DFT results

Task: estimate the r2SCAN molecular dynamics result for the recoil ejection of ZnBr from the surface of reconstructed OH-terminated amorphous InGaZnO4 after substitution of OH by Br at an areal density of 6.9 nm⁻² (kick along the outward normal to the group ZnBr as a whole with ligands that it shared with its neighbours, which has 2 Zn-O, 1 Zn-Br, 1 Br-In and 1 Br-Zn bonds to the surface and whose Zn lies 1.66 Å below the highest atom, 1.16 nm² cell at 0 K, one trajectory after a recoil of 4.775 eV, the departing fragment being the kicked atoms with any ligands that hung on them, less any that have broken away) (remark: may be off, as the trajectory didn't conserve energy well; a learned potential made the glass).
Answer: rise of the departing fragment (at 218.04 fs) 3.52 Å, rise of the departing fragment (at 269.03 fs) 4.02 Å, rise of the departing fragment (at 326.03 fs) 4.52 Å, rise of the departing fragment (at 371.03 fs) 5.01 Å, rise of the departing fragment (at 449.03 fs) 5.52 Å and rise of the departing fragment (at 524.03 fs) 6.02 Å

Task: estimate the r2SCAN molecular dynamics result for the recoil ejection of WO from the surface of initially bare W(110), then modified (added O: 3.5 per nm²) (kick along the outward normal to the group WO as a whole with ligands that it shared with its neighbours, which has 10 W-W and 2 O-W bonds to the surface and whose W lies 1.15 Å below the highest atom, 0.85 nm² cell at 0 K, one trajectory after a recoil of 11.77 eV, the departing fragment being the kicked atoms with any ligands that hung on them, less any that have broken away).
Answer: rise of the departing fragment (at 16.03 fs) 0.53 Å, rise of the departing fragment (at 33.18 fs) 1.03 Å, rise of the departing fragment (at 54.18 fs) 1.56 Å, rise of the departing fragment (at 78.18 fs) 2.04 Å, rise of the departing fragment (at 105.16 fs) 2.53 Å and rise of the departing fragment (at 141.16 fs) 3.02 Å

Task: estimate the r2SCAN molecular dynamics result for the recoil ejection of AlCl from the surface of initially adsorbate-free Al(111) slab with Cl added at an areal density of 14.5 nm⁻² (kick along the outward normal to the group fragment of 1 Al and 1 Cl as a whole with ligands that it shared with its neighbours, which has 8 Al-Al and 1 Cl-Al bonds to the surface and whose Al lies 5.68 Å below the highest atom, 0.83 nm² cell at 0 K, one trajectory after a recoil of 11.31 eV, the departing fragment being the kicked atoms with any ligands that hung on them, less any that have broken away).
Answer: rise of the departing fragment (at 8.97 fs) 0.53 Å, rise of the departing fragment (at 18.46 fs) 1.05 Å, rise of the departing fragment (at 28.52 fs) 1.55 Å, rise of the departing fragment (at 41.18 fs) 2.04 Å, rise of the departing fragment (at 59.81 fs) 2.55 Å and rise of the departing fragment (at 83.73 fs) 3.05 Å

Task: estimate the r2SCAN molecular dynamics result for the recoil ejection of SiBr from the surface of β-Si3N4(0001) with 6.0 NH2 and 6.0 NH per nm², then modified (NH2 replaced by Br: 0.7 per nm²) (kick along the outward normal to the group SiBr as a whole, which has 3 Si-N bonds to the surface and whose Si lies 2.30 Å below the highest atom, 1.50 nm² cell at 0 K, one trajectory after a recoil of 64.16 eV, the departing fragment being the kicked atoms with any ligands that hung on them, less any that have broken away).
Answer: rise of the departing fragment (at 36.67 fs) 3.57 Å, rise of the departing fragment (at 41.91 fs) 4.04 Å, rise of the departing fragment (at 87.02 fs) 4.52 Å and rise of the departing fragment (at 105.52 fs) 5.00 Å